At the DFT (r2SCAN) level, a C self-interstitial adjacent to interstitial N (C_i–N_i) in 4H-silicon carbide in P6_3mc, No. 186 (4H structure, charge state -1, at the carbon site coordinated by 4 silicon atoms at 1.89 Å) (remark: such values missed their lab check) shows an initial-state C 1s core-level shift ΔE_B with respect to the perfect crystal for the atom at 3.4 Å from the defect centre of -0.45 eV, an initial-state C 1s core-level shift ΔE_B with respect to the perfect crystal for the atom at 3.6 Å from the defect centre of -0.62 eV and an initial-state C 1s core-level shift ΔE_B with respect to the perfect crystal for the atom at 4.8 Å from the defect centre of -0.78 eV.